First-principles data

| Crystal | Space group | Functional | c44 [GPa] | Poisson's ratio (Hill) | Longitudinal sound speed in the polycrystalline material [km s⁻¹] | Aggregate shear-wave velocity V_S [km s⁻¹] | Debye temperature Θ_D from the average sound velocity [K] |
|---|---|---|---|---|---|---|---|
| ZnSnBi2 | I-42d | PET-OMat-S (machine-learned potential) | 20.94 | 0.317 | 2.801 | 1.451 | 146.0 |
| Mo4Pt | R-3m | PET-MAD-S 1.6 (machine-learned potential) | 71.48 | 0.343 | 5.124 | 2.505 | 334.8 |
| V2WSi2 | P4/mbm | MACE-MPA-0 (machine-learned potential) | 143.4 | 0.262 | 6.777 | 3.851 | 536.7 |
| MgMnCo2 | P4/mmm | PET-OMat-S (machine-learned potential) | 97.24 | 0.255 | 5.950 | 3.413 | 485.7 |